Simulation summary

- CuAl3 (P4/mmm), In at the Al position (next to 12 Al), 1 out of 24: PBEsol+D3(BJ) (remark: doubtful: it includes the strain energy of another functional's geometry) ΔE_sub 0.7 eV
- TaNbAsP (Imm2), neutral As vacancy, 36-atom cell: PBEsol mean outward NN displacement Δr around the defect -0.016 Å, greatest distance moved by any host atom 0.050 Å
- Nb2O5 (Pmmn), (010) surface, 6.4 Å film: r2SCAN+rVV10 ionization potential 6.1 eV; vs experimental value: Nb2O5 (phase not stated): ionisation energy = 7.79 eV
- Al4As3P (P-43m), Pb at the Al position, 1 out of 16: r2SCAN+D3(BJ) (remark: doubtful: it includes the strain energy of another functional's geometry) ΔE_sub 2.4 eV
- VB (Fm-3m), (110) slab, 7.6-Å-thick slab: PBE surface formation energy 3.9 J/m^2
- Fe3RuZn2Ge2 (I4mm): LDA (remark: doubtful: it includes the strain energy of another functional's geometry) formation energy from the elements 0.0 eV per atom
- Co2Pd (Immm), (100) slab, 3.9-Å-thick slab: PBEsol electron work function 4.6 eV
- WMo2S6 (Cm), sheet, 1 monolayer: HSE06 computed minimum vertical band gap 2.212 eV
- zinc-blende GaAs, Ge at the Ga position, 6.25% Ge doping: r²SCAN lattice parameter along the a axis 5.691 Å, doped-site bond distance d_avg, averaged over the 4 nearest neighbours 2.509 Å, ΔV_atom/V_atom 1.154 %
- SrH2, (111) film, about 10 Å thick: RPBE ionization potential 3.9 eV
- LiZnSb (P63mc): HSE06@PBE computed band gap Eg 1.0 eV
- TaNbN2 (P-6m2): LDA (remark: doubtful) electronic density of states near the Fermi level (within about 0.2 eV) 0.074 states/eV per atom
- Pt2CuAl6 (P-3m1), Ge at the Al position (next to 6 Al and 4 Pt), 16.7% Ge doping: r²SCAN electronic density of states near the Fermi level (within about 0.4 eV) 0.308 states/eV per atom
- Sn3GeSi2N8 (Pm): HSE06@PBE computed band gap Eg 2.4 eV
- Al2TeSe, Cl at the Se position in a sheet, 1 out of 9: MACE-MPA-0+D3(BJ) (machine-learned potential) ΔE_sub -0.1 eV
- monoclinic ZrO2 (P21/c), (010) slab, 10.4-Å-thick slab: PBE0@PBE ionization potential 5.1 eV
- Zr5AsSb3 (P63/mcm): r²SCAN computed band gap Eg 0.0 eV
- 4H-Ge, (0001) slab, film thickness: 20.0 Å, termination: H: MS2 (remark: doubtful: it includes the strain energy of another functional's geometry) surface energy γ relative to the bulk crystal and gas-phase H2 0.223 J/m^2
- Zr6C5N (P-3m1), neutral vacancy on the Zr sublattice (site 3 of 3), supercell of 36 atoms: LAK electronic density of states near the Fermi level (within about 0.4 eV) 0.296 states/eV per atom
- GeSi3O8 (C2), Sb substituting for Si (site 1 of 2), 1 in 12: r2SCAN+D3(BJ) (remark: doubtful: it includes the strain energy of another functional's geometry) ΔE_sub 6.9 eV
- Al2O3, (0001) film, about 13 Å thick, with In for the outermost Al: PBEsol ionization potential 4.5 eV
- In2GaAlO6 (Cm), neutral vacancy on the O sublattice (site 1 of 6), 30-atom supercell, elemental reference states: PBEsol+D3(BJ) (remark: doubtful: it includes the strain energy of another functional's geometry) defect formation enthalpy ΔHf 3.8 eV
- rock-salt SrO (Fm-3m), neutral O vacancy, 32-atom cell, Sr-rich: r²SCAN defect formation enthalpy ΔHf 1.0 eV
- FePdSi4 (R-3m), Ag at the Pd position, 1 out of 4: revTPSS electronic density of states near the Fermi level (within about 0.4 eV) 0.334 states/eV per atom
- ScInN2 (I41/amd): PET-OMAD-S (machine-learned potential) average volume per atom 12 Å^3/atom
- HfTa2Ge4Si2 (P2): rev-vdW-DF2 average volume per atom 16 Å^3/atom
- CrNiTe2 (P-3m1), (11-20) slab, 8.0-Å-thick slab: PBE average nearest-neighbor distance ⟨dNN⟩ 2.588 Å, geometric slab thickness excluding atomic radii 6.297 Å, minimum distance between any two atoms 2.519 Å
- TaNbN (P4/nmm): r²SCAN electronic density of states near the Fermi level (within about 0.2 eV) 0.533 states/eV per atom
- CoNiAl2 (P4/mmm): LDA (remark: doubtful) elastic-constant Debye temperature TD 515.8 K
- Hf3ZrO8 (Pmm2), neutral vacancy on the O sublattice (site 6 of 6), 24-atom supercell, elemental reference states: MACE-MPA-0+D3(BJ) (machine-learned potential) defect formation enthalpy ΔHf 5.9 eV
- 2H-MoS2 (P63/mmc), I at the S position, biaxial ε∥ = +1% on (0001), doping level 1/16: PBE+D3(BJ) ΔE_sub 1.9 eV
- FeTaSe4 (Cm), sheet, 4 ML: r2SCAN+rVV10 (remark: doubtful) electron work function 5.0 eV